SevenNet-0 (machine-learned potential) predicts that EuZnSbF (space group No. 129) has a formation energy of -1.72 eV per atom.